At the r2SCAN+rVV10 level, a C atom (bonded to 2 F and C, and to Rh of the surface; one of 2 alike) of intact adsorbed hexafluorobutadiene on bare Rh(111) (coverage 1.01 per nm²) shows a min. C-F bond distance of 1.35 Å, a max. C-F bond distance of 1.41 Å, an internuclear distance of the carbon-carbon bond of 1.51 Å, a d(C–Rh_surf) of 2.02 Å and a z coordinate relative to the highest non-hydrogen atom of the slab without adsorbate of 2.0 Å.
At the r2SCAN+rVV10 level, a C atom (bonded to 3 F and C; one of 2 alike) of intact adsorbed hexafluoroacetylacetone (enol) on Ir(111) with one fcc-bound O atom per four top-layer Ir atoms (2×2 periodicity) (adsorbate coverage of 0.98 per nm²) (remark: a bond of the surface opens) shows a min. C-F bond distance of 1.33 Å, a max. C-F bond distance of 1.34 Å, an internuclear distance of the carbon-carbon bond of 1.55 Å and a z coordinate relative to the highest non-hydrogen atom of the slab without adsorbate of 2.9 Å.
According to r2SCAN+rVV10, a C atom (bonded to 3 F and C) of intact adsorbed CF3COOH on clean Ru(0001) surface (adsorbate coverage of 0.99 per nm²) has a min. C-F bond distance of 1.34 Å, a max. C-F bond distance of 1.35 Å, an internuclear distance of the carbon-carbon bond of 1.53 Å and a z coordinate relative to the highest non-hydrogen atom of the slab without adsorbate of 3.1 Å.
At the r2SCAN+rVV10 level, a C atom (in C4HF5; bonded to 2 F and C, and to N of the surface) of reacted hexafluorobutadiene (split into C4HF5 (with H from the slab, on N) and F (with no bond to the surface)) on AlN(0001) with 75% NH2 and 25% NH3 on the top-layer Al sites (adsorbate coverage of 1.00 per nm²) (remark: the slab has an unscreened polarization field; other products may be lower) shows a min. C-F bond distance of 1.39 Å, a max. C-F bond distance of 1.42 Å, an internuclear distance of the carbon-carbon bond of 1.60 Å, a d(C–N_surf) of 1.37 Å and a z coordinate relative to the highest non-hydrogen atom of the slab without adsorbate of 1.2 Å.